Computed values

We ran HSE06 (relaxed in HSE06) + transition-state theory with r2SCAN prefactors on a-In-Al-Zn-O (In:Al:Zn = 3:1:2) containing an H_i defect (number of atoms: 154, sample index: 3) (remark: a learned potential made the glass; the activation energy is too high, to judge by measurements on In-Ga-Zn oxides) and found that its activation energy of the defect's diffusivity (charge +1, 100 to 400 °C) is 1.43 eV and its log10 of the diffusivity's Arrhenius prefactor in cm²/s (charge +1, 100 to 400 °C) is -0.9.